First-principles data

Formula & Symmetry & Functional & Result \\
\hline
CdAlSbTe & R3m & r2SCAN+rVV10 & one-dimensional rms displacement of Cd atoms at 0 K 0.048 Å; one-dimensional rms displacement of Al atoms at 0 K 0.055 Å; one-dimensional rms displacement of Sb atoms at 0 K 0.040 Å; one-dimensional rms displacement of Te atoms at 0 K 0.042 Å \\
ZnC2O4N4H6 & Pc & r2SCAN+rVV10 & one-dimensional rms displacement of Zn atoms at 0 K 0.049 Å; one-dimensional rms displacement of C atoms at 0 K 0.057 Å; one-dimensional rms displacement of O atoms at 0 K 0.068 Å; one-dimensional rms displacement of N atoms at 0 K 0.065 Å; one-dimensional rms displacement of H atoms at 0 K 0.133 Å \\
CaCo2As2 & I4/mmm & r²SCAN & one-dimensional rms displacement of Ca atoms at 0 K 0.051 Å; one-dimensional rms displacement of Co atoms at 0 K 0.042 Å; one-dimensional rms displacement of As atoms at 0 K 0.039 Å \\
Fe2(SeO4)3 & R-3 & r2SCAN+U & one-dimensional rms displacement of Fe atoms at 0 K 0.042 Å; one-dimensional rms displacement of Se atoms at 0 K 0.036 Å; one-dimensional rms displacement of O atoms at 0 K 0.065 Å \\
Ca2Sb2O7 & Fd-3m & r²SCAN & one-dimensional rms displacement of Ca atoms at 0 K 0.047 Å; one-dimensional rms displacement of Sb atoms at 0 K 0.027 Å; one-dimensional rms displacement of O atoms at 0 K 0.054 Å \\
lanthanum iron oxide (La3FeO7) & Cmcm & r2SCAN+U & one-dimensional rms displacement of La atoms at 0 K 0.036 Å; one-dimensional rms displacement of Fe atoms at 0 K 0.038 Å; one-dimensional rms displacement of O atoms at 0 K 0.061 Å \\
strontium palladium oxide (Sr2Pd3O8) & C2/m & r²SCAN & one-dimensional rms displacement of Sr atoms at 0 K 0.039 Å; one-dimensional rms displacement of Pd atoms at 0 K 0.030 Å; one-dimensional rms displacement of O atoms at 0 K 0.055 Å \\
gold aluminum chromium sulfide (AuAlCr4S8) & F-43m & r²SCAN & one-dimensional rms displacement of Au atoms at 0 K 0.040 Å; one-dimensional rms displacement of Al atoms at 0 K 0.050 Å; one-dimensional rms displacement of Cr atoms at 0 K 0.042 Å; one-dimensional rms displacement of S atoms at 0 K 0.047 Å \\
niobium oxide (NbO2) & P21/c & r²SCAN & one-dimensional rms displacement of Nb atoms at 0 K 0.031 Å; one-dimensional rms displacement of O atoms at 0 K 0.053 Å \\
Ba3ZnON2 & P4/mmm & r²SCAN & one-dimensional rms displacement of Ba atoms at 0 K 0.040 Å; one-dimensional rms displacement of Zn atoms at 0 K 0.046 Å; one-dimensional rms displacement of O atoms at 0 K 0.079 Å; one-dimensional rms displacement of N atoms at 0 K 0.070 Å \\
MoAl12 & Im-3 & r²SCAN & one-dimensional rms displacement of Mo atoms at 0 K 0.031 Å; one-dimensional rms displacement of Al atoms at 0 K 0.054 Å \\
CdZnTeSe & R3m & r2SCAN+rVV10 & one-dimensional rms displacement of Cd atoms at 0 K 0.047 Å; one-dimensional rms displacement of Zn atoms at 0 K 0.050 Å; one-dimensional rms displacement of Te atoms at 0 K 0.040 Å; one-dimensional rms displacement of Se atoms at 0 K 0.045 Å \\
La3Y2Ga3O12 & Ia-3d & r²SCAN & one-dimensional rms displacement of La atoms at 0 K 0.033 Å; one-dimensional rms displacement of Y atoms at 0 K 0.035 Å; one-dimensional rms displacement of Ga atoms at 0 K 0.037 Å; one-dimensional rms displacement of O atoms at 0 K 0.056 Å \\
magnesium iron fluoride (MgFeF6) & P-1 & r2SCAN+U & one-dimensional rms displacement of Mg atoms at 0 K 0.054 Å; one-dimensional rms displacement of Fe atoms at 0 K 0.040 Å; one-dimensional rms displacement of F atoms at 0 K 0.066 Å \\
Hg3OCl4 & P213 & r²SCAN & one-dimensional rms displacement of Hg atoms at 0 K 0.043 Å; one-dimensional rms displacement of O atoms at 0 K 0.067 Å; one-dimensional rms displacement of Cl atoms at 0 K 0.069 Å \\
Mg-Sn-Bi compound MgSnBi2 & I-42d & r2SCAN+rVV10 & one-dimensional rms displacement of Mg atoms at 0 K 0.067 Å; one-dimensional rms displacement of Sn atoms at 0 K 0.044 Å; one-dimensional rms displacement of Bi atoms at 0 K 0.042 Å \\
cesium tin fluoride (CsSnF3) & Pnma & r²SCAN & one-dimensional rms displacement of Cs atoms at 0 K 0.050 Å; one-dimensional rms displacement of Sn atoms at 0 K 0.045 Å; one-dimensional rms displacement of F atoms at 0 K 0.080 Å \\
TbCu(SO4)(OH)3 & Pnma & r²SCAN & one-dimensional rms displacement of Tb atoms at 0 K 0.032 Å; one-dimensional rms displacement of Cu atoms at 0 K 0.045 Å; one-dimensional rms displacement of H atoms at 0 K 0.135 Å; one-dimensional rms displacement of S atoms at 0 K 0.042 Å; one-dimensional rms displacement of O atoms at 0 K 0.064 Å \\
zeta-Mn2N & - & r²SCAN & one-dimensional rms displacement of Mn atoms at 0 K 0.042 Å; one-dimensional rms displacement of N atoms at 0 K 0.056 Å \\
GdCrTeO6 & P-31c & r2SCAN+U & one-dimensional rms displacement of Gd atoms at 0 K 0.032 Å; one-dimensional rms displacement of Cr atoms at 0 K 0.036 Å; one-dimensional rms displacement of Te atoms at 0 K 0.028 Å; one-dimensional rms displacement of O atoms at 0 K 0.054 Å \\
Cu(HSeO3)2·2H2O & P21/c & r2SCAN+rVV10 & one-dimensional rms displacement of Cu atoms at 0 K 0.046 Å; one-dimensional rms displacement of H atoms at 0 K 0.139 Å; one-dimensional rms displacement of Se atoms at 0 K 0.041 Å; one-dimensional rms displacement of O atoms at 0 K 0.068 Å \\
BiGaCr2S6 & P21/m & r²SCAN & one-dimensional rms displacement of Bi atoms at 0 K 0.038 Å; one-dimensional rms displacement of Ga atoms at 0 K 0.044 Å; one-dimensional rms displacement of Cr atoms at 0 K 0.042 Å; one-dimensional rms displacement of S atoms at 0 K 0.050 Å \\
Mn2Si(P2O7)2 & C2/c & r2SCAN+U & one-dimensional rms displacement of Mn atoms at 0 K 0.046 Å; one-dimensional rms displacement of Si atoms at 0 K 0.040 Å; one-dimensional rms displacement of P atoms at 0 K 0.042 Å; one-dimensional rms displacement of O atoms at 0 K 0.061 Å \\
NaZnSiO3(OH) & P212121 & r²SCAN & one-dimensional rms displacement of Na atoms at 0 K 0.071 Å; one-dimensional rms displacement of Zn atoms at 0 K 0.043 Å; one-dimensional rms displacement of H atoms at 0 K 0.120 Å; one-dimensional rms displacement of Si atoms at 0 K 0.044 Å; one-dimensional rms displacement of O atoms at 0 K 0.061 Å \\
MgFe(CO3)2 & P-1 & r2SCAN+U & one-dimensional rms displacement of Mg atoms at 0 K 0.051 Å; one-dimensional rms displacement of Fe atoms at 0 K 0.042 Å; one-dimensional rms displacement of C atoms at 0 K 0.049 Å; one-dimensional rms displacement of O atoms at 0 K 0.056 Å \\
Cd2(SeO3)F2 & Pnma & r²SCAN & one-dimensional rms displacement of Cd atoms at 0 K 0.040 Å; one-dimensional rms displacement of Se atoms at 0 K 0.040 Å; one-dimensional rms displacement of O atoms at 0 K 0.065 Å; one-dimensional rms displacement of F atoms at 0 K 0.069 Å \\
ordered Ba0.5Ca1.5Ge & Pmc21 & r²SCAN & one-dimensional rms displacement of Ba atoms at 0 K 0.043 Å; one-dimensional rms displacement of Ca atoms at 0 K 0.059 Å; one-dimensional rms displacement of Ge atoms at 0 K 0.048 Å \\
zinc vanadium oxide (Zn3V2O8) & Cmce & r²SCAN & one-dimensional rms displacement of Zn atoms at 0 K 0.043 Å; one-dimensional rms displacement of V atoms at 0 K 0.037 Å; one-dimensional rms displacement of O atoms at 0 K 0.057 Å \\
Li(O2)4 & R-3m & r2SCAN+rVV10 & one-dimensional rms displacement of Li atoms at 0 K 0.097 Å; one-dimensional rms displacement of O atoms at 0 K 0.081 Å \\
Ba3MgIr2O9 & P-3m1 & r²SCAN & one-dimensional rms displacement of Ba atoms at 0 K 0.034 Å; one-dimensional rms displacement of Mg atoms at 0 K 0.051 Å; one-dimensional rms displacement of Ir atoms at 0 K 0.025 Å; one-dimensional rms displacement of O atoms at 0 K 0.057 Å \\
La2AgGaSe5 & Cmc21 & r2SCAN+rVV10 & one-dimensional rms displacement of Ag atoms at 0 K 0.054 Å; one-dimensional rms displacement of La atoms at 0 K 0.038 Å; one-dimensional rms displacement of Ga atoms at 0 K 0.044 Å; one-dimensional rms displacement of Se atoms at 0 K 0.044 Å \\
HfMoP & P-62m & r²SCAN & one-dimensional rms displacement of Hf atoms at 0 K 0.028 Å; one-dimensional rms displacement of Mo atoms at 0 K 0.030 Å; one-dimensional rms displacement of P atoms at 0 K 0.042 Å \\